Computed values

| formula | system | functional | remark | ΔE_ads for the molecularly adsorbed state (negative = stable) [eV] |
|---|---|---|---|---|
| bare (111) face of copper | H2O adsorbed on a full inhibitor layer of benzotriazole (bound by benzotriazole → C6H4N3* + ½ H2; 4.7 per nm²), slab cell with a surface area of 1.48 nm² | rev-vdW-DF2//r2SCAN+rVV10 | r2SCAN+rVV10 missed its lab check on layers' densities and losses; includes a rearrangement of the surface | -0.34 |
| amorphous SiO2 with 4.1 OH per nm², carrying the product of O-H* + MoOF4 → O-MoOF3* + HF | H2 adsorbed, 1.45 nm² cell | HSE06-D3(BJ)//r2SCAN+rVV10 | not checked against measurements; one patch of a glass that a learned potential made; the slab has a lower form | -0.12 |